DFT results

[DFT-r2SCAN] MgScAlO4 [P2_1/m]: shear modulus = 78 GPa, Young's modulus = 202 GPa
[DFT (LDA)] CaLaAlO4 [I4mm]: binding energy of a hydrogen-like donor = 27.3 meV, orbital radius of a hydrogen-like donor = 12.0 Å, static permittivity that screens a point charge = 21.7
[DFT-r2SCAN] Zr3Co8Cu [R-3m]: formation energy = -0.2 eV/atom
[r²SCAN+rVV10] Mg3Al2Se6 [R3], (11-20) surface: surface energy = 0.5 J/m2